Computed values

tetragonal ditantalum silicide (I4/mcm), neutral Vac(Si) center, 24-atom supercell
functional: PBEsol
DOS within ~0.4 eV of EF: 0.684 states/eV per atom

cobalt(II) iodide, sheet
functional: optB86b-vdW
DOS within ~0.4 eV of EF: 1.177 states/eV per atom
spin polarisation near the Fermi level: -41.56 %
maximum spin magnetic moment on a single atom: 2.225 Bohr magnetons

Zr5Al2C3 (R-3m), B substituting for C (site 1 of 2), 1 in 9
functional: PBEsol
remark: doubtful: it relaxed to a cell whose proportions differ from the given one's by over 8%
DOS within ~0.4 eV of EF: 0.400 states/eV per atom

trigonal ordered Ta0.5Nb0.5C (P3m1), neutral Ta(Nb) center, 36-atom supercell
functional: PBE
DOS within ~0.4 eV of EF: 0.741 states/eV per atom